The reaction O-H* + O-WF5* → (O)2WF4* + HF (later ligand exchange; following O-H* + WF6 → O-WF5* + HF; the grafted W is bonded to one O of the surface) on α-cristobalite SiO2(101) with 4.9 single Si-OH groups per nm² (surface supercell of 1.63 nm²) was studied in ωB97M-V//r²SCAN+rVV10 (remark: r2SCAN+rVV10 missed its lab check on barriers), where its activation energy equals 1.28 eV and its activation energy of the reverse reaction starting from the adsorbed products equals 0.40 eV.
Within rev-vdW-DF2//r²SCAN+rVV10, the reaction H(g) + SiH2Cl* → SiH2* + HCl(g) (abstraction by a radical) at a surface C atom on otherwise H-covered diamond(110) (a neighbouring C bears H, 1.07 nm² cell) (remark: r2SCAN+rVV10 missed its lab check on barriers) is found to have an Ea from the adsorbed state of 0.24 eV, a ΔETS with reactants at infinite separation as reference of 0.13 eV, an activation energy of the reverse reaction starting from the adsorbed products of 0.47 eV and an overall activation energy, largest rise from any state to a later one, with desorption included of 0.24 eV.
Within RPBE//r²SCAN+rVV10, the reaction Si-H* + AlMe3 → Si-Me* + AlHMe2 (ligand's swap with surface hydrogen) on Si(100)-2×1 fully terminated by H–Si–Si–H dimers (simulation cell of area 1.18 nm²) (remark: not checked against measurements) is found to have an activation energy Ea measured from the adsorbed state of 1.17 eV, a saddle-point energy relative to the reactant asymptote of 1.40 eV, an Ea,rev (from adsorbed products) of 0.85 eV and an overall activation energy (maximum energy increase from any state to any later state, including desorption) of 1.40 eV.
Within rev-vdW-DF2//r²SCAN+rVV10, the reaction H2(g) → H* + H* (dissociative adsorption; H goes to the N rest atom and H to the In adatom) at an adatom and the nearest rest atom (bare In and bare N) on clean InN(000-1)-2×2 with In adatoms (1.30 nm² cell) (remark: r2SCAN+rVV10 missed its lab check on barriers) is found to have an Ea from the adsorbed state of 0.27 eV, a ΔETS with reactants at infinite separation as reference of 0.18 eV and a reverse barrier of 2.57 eV.